First-principles data

AgBiSeTe (#160), +2.4% (11-20) biaxial strain / PBEsol (remark: doubtful: the k-points may have missed a band edge, or a crossing of bands) / electron effective mass 0.37 electron masses
HfO₆Sn₂Ti (#225) / PBE / electron effective mass 0.25 electron masses
15R-SiC (R3m) / PBEsol / electron effective mass 0.35 electron masses; vs measured: electron mass 1 m_e (15R)
GeO₈Si₃ (#65) / PBE / electron effective mass 0.42 electron masses
KH2PO3Te (Cm), +2.4% uniaxial strain along [010], other dimensions held / SCAN / electron effective mass 0.63 electron masses
Ag₅Cl₂PS₄ (#38) / LDA / electron effective mass 0.23 electron masses
BrIn₂P (#160) / PBEsol+D3 / electron effective mass 0.22 electron masses
α-mercury(I) molybdate (#15) / r2SCAN+rVV10 / electron effective mass 0.60 electron masses